First-principles data

- pristine Cu(111), reaction HfCp(NMe2)3 → Hf(C5H5)(NMe2)2* + NMe2* (HfCp(NMe2)3 = (cyclopentadienyl)tris(dimethylamido)hafnium) at a full inhibitor layer of iodoethane (bound by EtI → C2H5* + I*; 2.7 per nm²), cell footprint 1.48 nm²: optB88-vdW//r²SCAN+rVV10 (remark: not checked against measurements; a structure isn't fully relaxed; from a constrained structure, not a true saddle; the inhibitors move aside, over an unknown barrier) transition-state energy referenced to the reactants at infinite separation 1.07 eV, activation energy from the adsorbed state 2.02 eV, transition-state destabilization by the inhibitor (positive if raised), inhibited minus uninhibited surface at their respective best sites 1.46 eV
- amorphous SiO2 with 4.1 OH per nm², reaction [C4H10O2Si]H* + Hf(NMe2)4 → [C4H10O2Si]Hf(NMe2)3* + HNMe2 (Hf(NMe2)4 = tetrakis(dimethylamido)hafnium) at a full inhibitor layer of butyltrihydroxysilane (bound by Si(nBu)(OH)3 + H* → SiC4H11O2* + H2O; 2.8 per nm²), less one molecule per cell,, 1.45 nm² cell: ωB97M-V//r²SCAN+rVV10 (remark: not checked against measurements; from a constrained structure, not a true saddle; one patch of a glass that a learned potential made; the slab has a lower form) transition-state energy referenced to the reactants at infinite separation -1.17 eV, activation energy from the adsorbed state 0.09 eV
- sp²-bonded a-BN, reaction B-N + HF → B-F + H-N of one molecule with one B-N bond, one bond selected for low ETS, r = 1.46 Å, CN(attacked B) = 3 N, CN(leaving N) = 3 B, θ(B–N–B) = 95° and 139° relative to the bond: r²SCAN on r²SCAN+rVV10 geometries (remark: barely checked against measurements; the glass is a bond-switching model; probably about 0.2 eV too low, to judge by coupled cluster on molecules; the highest of 2 saddles) saddle-point energy (isolated molecule + pristine glass taken as zero) -0.45 eV
- a-Ta₂O₅ with a surface OH coverage of 4.7 per nm², reaction O-H* + MoO2Cl2 → O-MoO2Cl* + HCl at a full inhibitor layer of aniline (bound by aniline + OH* → C6H6N* + H2O; 3.9 per nm²), less one molecule per cell,, cell footprint 1.27 nm²: rev-vdW-DF2//r²SCAN+rVV10 (remark: not checked against measurements; one patch of a glass that a learned potential made; the slab has a lower form) transition-state energy referenced to the reactants at infinite separation 0.15 eV, activation energy from the adsorbed state 0.62 eV, transition-state destabilization by the inhibitor (positive if raised), inhibited minus uninhibited surface at their respective best sites 1.29 eV, adsorbed-product state energy with respect to the isolated reactants -0.36 eV, overall reaction energy, separated reactants to separated products -0.15 eV
- Si(100)-2×1:H, with a single H on every dimer atom, reaction Si-H* + MoCl5 → Si-MoCl4* + HCl at a full inhibitor layer of butylphosphonic acid (bound by BuPO3H2 + H* → PC4H10O3* + H2; 5.1 per nm²), cell footprint 1.18 nm²: HSE06-D3(BJ)//r²SCAN+rVV10 (remark: not checked against measurements; a surface atom is drawn up, over an unknown barrier; from a constrained structure, not a true saddle; its electronic state is in doubt; other bonds change too) transition-state energy referenced to the reactants at infinite separation 3.26 eV, activation energy from the adsorbed state 3.83 eV, transition-state destabilization by the inhibitor (positive if raised), inhibited minus uninhibited surface at their respective best sites 3.58 eV
- non-crystalline Si₃N₄ with 4.3 surface NH₂ and 4.3 surface NH per square nanometer, reaction [C2H3O2]* + HfCp2Cl2 → Cl* + [C2H3O2]Hf(C5H5)2Cl (HfCp2Cl2 = dichlorobis(cyclopentadienyl)hafnium) at a full inhibitor layer of acetic acid (bound by AcOH + NH2* → C2H3O2* + NH3; 4.3 per nm²), cell footprint 1.16 nm²: HSE06-D3(BJ)//r²SCAN+rVV10 (remark: not checked against measurements; from a constrained structure, not a true saddle; its edge-sharing tetrahedra may be unusually reactive; one patch of a glass that a learned potential made; the slab has a lower form) transition-state energy referenced to the reactants at infinite separation 1.76 eV, activation energy from the adsorbed state 2.73 eV
- a-SiN:H with 20 at.% H (Si₄₄N₆₂H₂₆ model), reaction Si-H + HBr → Si-Br + H2 of one molecule with one Si-H bond, mean value for 3 representative bonds: r²SCAN on r²SCAN+rVV10 geometries (remark: barely checked against measurements; the glass is a bond-switching model; probably about 0.2 eV too low, to judge by coupled cluster on molecules; many such bonds gave no path) saddle-point energy (isolated molecule + pristine glass taken as zero) 2.06 eV, activation barrier ΔE‡ referenced to the molecule's most stable precursor state at the bond 0.78 eV
- pristine Ru(0001), reaction [C5H6O2]H* + Hf(NMe2)4 → [C5H6O2]Hf(NMe2)3* + HNMe2 (Hf(NMe2)4 = tetrakis(dimethylamido)hafnium) at a full inhibitor layer of acetylacetone (enol) (bound by Hacac → C5H7O2* + ½ H2; 2.5 per nm²), cell footprint 1.57 nm²: optB88-vdW//r²SCAN+rVV10 (remark: not checked against measurements) transition-state energy referenced to the reactants at infinite separation -0.55 eV, activation energy from the adsorbed state 0.61 eV, adsorbed-product state energy with respect to the isolated reactants -1.86 eV, overall reaction energy, separated reactants to separated products -1.15 eV
- bare Mo(110), reaction Ru(EtCp)2 → C14H17Ru* + H* (by C-H scission; Ru(EtCp)2 = bis(ethylcyclopentadienyl)ruthenium) at a full inhibitor layer of ethanol (bound by EtOH → C2H5O* + ½ H2; 5.9 per nm²), less one molecule per cell,, 1.54 nm² cell: r²SCAN+rVV10 (remark: not checked against measurements; the reference layer relaxed to a lower form) transition-state energy referenced to the reactants at infinite separation 0.50 eV, activation energy from the adsorbed state 1.23 eV, transition-state destabilization by the inhibitor (positive if raised), inhibited minus uninhibited surface at their respective best sites 3.60 eV, adsorbed-product state energy with respect to the isolated reactants -0.76 eV
- bare TiN(100), reaction [C2HN3]H* + RuO4 → [C2HN3]ORuO2(OH)* at a full inhibitor layer of 1,2,4-triazole (bound by triazole → C2H2N3* + ½ H2; 5.6 per nm²), 1.78 nm² cell: rev-vdW-DF2//r²SCAN+rVV10 (remark: not checked against measurements) transition-state energy referenced to the reactants at infinite separation 1.14 eV, activation energy from the adsorbed state 1.53 eV, adsorbed-product state energy with respect to the isolated reactants -1.51 eV
- bare W(110), reaction HfCp(OMe)3 → C8H13HfO3* + H* (by C-H scission; HfCp(OMe)3 = (cyclopentadienyl)trimethoxohafnium) at a full inhibitor layer of butanethiol (bound by BuSH → C4H9* + S* + ½ H2; 2.7 per nm²), less one molecule per cell,, 1.48 nm² cell: optB88-vdW//r²SCAN+rVV10 (remark: not checked against measurements) transition-state energy referenced to the reactants at infinite separation -0.98 eV, transition-state destabilization by the inhibitor (positive if raised), inhibited minus uninhibited surface at their respective best sites 1.46 eV, adsorbed-product state energy with respect to the isolated reactants -2.25 eV
- HfO₂ (amorphous), reaction Hf-O + H2O → Hf-OH + H-O of one molecule with one Hf-O bond, one representative scissile bond (2.2 Å), attacked Hf centre bound to 6 O, leaving-group O bound to 4 Hf at 99°, 102° and 105° to the scissile bond: PBE0-D3(BJ) on r²SCAN+rVV10 geometries (remark: barely checked against measurements; a learned potential made the glass; other bonds change too; probably about 0.2 eV too low, to judge by coupled cluster on molecules; the search is unsure in glasses with a metal; the attacked bond doesn't fully break; a higher saddle may lie on the way) saddle-point energy (isolated molecule + pristine glass taken as zero) 1.92 eV
- a-Al₂O₃ with a surface OH coverage of 7.2 per nm², reaction [C6H13S]* + MoO2Cl2 → Cl* + [C6H13S]MoO2Cl at a full inhibitor layer of hexanethiol (bound by HexSH + OH* → C6H13S* + H2O; 4.5 per nm²), cell footprint 1.11 nm²: ωB97M-V//r²SCAN+rVV10 (remark: not checked against measurements; from a constrained structure, not a true saddle; one patch of a glass that a learned potential made; the slab has a lower form) transition-state energy referenced to the reactants at infinite separation -0.14 eV, activation energy from the adsorbed state 0.40 eV
- pristine Co(0001), reaction [C6H17N2Si]* + HfCl4 → Cl* + [C6H17N2Si]HfCl3* at a full inhibitor layer of bis(dimethylamino)dimethylsilane (bound by SiMe2(NMe2)2 → SiC6H17N2* + ½ H2; 0.7 per nm²), cell footprint 1.47 nm²: r²SCAN+rVV10 (remark: not checked against measurements; from a constrained structure, not a true saddle) transition-state energy referenced to the reactants at infinite separation -0.59 eV, activation energy from the adsorbed state 1.80 eV
- hydroxylated m-ZrO₂(-111) surface (4.5 bridging OH/nm²), reaction O-H* + RuO4 → O-RuO3(OH)*, cell footprint 1.33 nm²: r²SCAN+rVV10 (remark: this method missed its lab check on barriers) transition-state energy referenced to the reactants at infinite separation -0.43 eV
- bare C54-TiSi2(001), reaction MoO2Cl2 → MoO2Cl2* (between the inhibitors) at a full inhibitor layer of pyridine (bound by pyridine → C5H4N* + H*; 3.8 per nm²), 1.57 nm² cell: r²SCAN+rVV10 (remark: not checked against measurements; a lower path may exist; the slab has a lower form; the top may be a constrained point on the way into the layer) transition-state energy referenced to the reactants at infinite separation -1.14 eV
- amorphous Si₄₄O₆₆ (SiOₓ, x = 1.5), reaction Si-Si + HF → Si-F + H-Si of one molecule with one Si-Si bond, lowest identified by screening such bonds: r²SCAN on r²SCAN+rVV10 geometries (remark: barely checked against measurements; the glass is a bond-switching model; probably about 0.2 eV too low, to judge by coupled cluster on molecules) saddle-point energy (isolated molecule + pristine glass taken as zero) 0.68 eV
- 4H-SiC(0001), with one OH on each top Si atom, reaction O-H* + RuO4 → O-RuO3(OH)*, 0.98 nm² cell: HSE06-D3(BJ)//r²SCAN+rVV10 (remark: r2SCAN+rVV10 missed its lab check on barriers; a higher saddle may lie on the way; on the hexagonally stacked one of this polytype's two terraces; the path was followed in a higher electronic state) transition-state energy referenced to the reactants at infinite separation 1.28 eV
- model native oxide of Cu: Cu₂O(100), bridging OH coverage 5.6 per nm², reaction Zr(NMe2)4 → Zr(NMe2)3* + NMe2* (with further changes of bonds; Zr(NMe2)4 = tetrakis(dimethylamido)zirconium), cell footprint 1.43 nm²: HSE06-D3(BJ)//r²SCAN+rVV10 (remark: r2SCAN+rVV10 missed its lab check on barriers; crowded by its periodic images; the saddle may be that of another motion) transition-state energy referenced to the reactants at infinite separation -0.92 eV
- Si₃₀B₈O₇₂ glass (a borosilicate with cation ratio B:Si = 4:15), reaction B-O + H2O → B-OH + H-O of one molecule with one B-O bond, mean value for 3 representative bonds: r²SCAN+rVV10 (remark: barely checked against measurements; the glass is a bond-switching model; probably about 0.2 eV too low, to judge by coupled cluster on molecules) saddle-point energy (isolated molecule + pristine glass taken as zero) 0.67 eV, activation barrier ΔE‡ referenced to the molecule's most stable precursor state at the bond 1.19 eV
- amorphous SiCN:H dielectric whose H atomic fraction is 21% (represented by Si₄₆N₃₂C₂₆H₂₈), reaction Si-H + NH3 → Si-NH2 + H2 of one molecule with one Si-H bond, mean value for 3 representative bonds: rev-vdW-DF2 on r²SCAN+rVV10 geometries (remark: barely checked against measurements; the glass is a bond-switching model; this glass's gap and easiest reactions may be those of defects; probably about 0.2 eV too low, to judge by coupled cluster on molecules; at some sites a higher saddle may lie on the way) saddle-point energy (isolated molecule + pristine glass taken as zero) 1.90 eV, activation barrier ΔE‡ referenced to the molecule's most stable precursor state at the bond 1.75 eV
- amorphous WO₃ with 4.1 OH/nm² (model of the native oxide on W), reaction Ru(cymene)(chd) → C16H21Ru* + H* (by C-H scission; Ru(cymene)(chd) = (1,3-cyclohexadiene)(p-cymene)ruthenium), cell footprint 1.46 nm²: HSE06-D3(BJ)//r²SCAN+rVV10 (remark: r2SCAN+rVV10 missed its lab check on barriers; a lower path may exist; its electronic state is in doubt; one patch of a glass that a learned potential made) transition-state energy referenced to the reactants at infinite separation 0.26 eV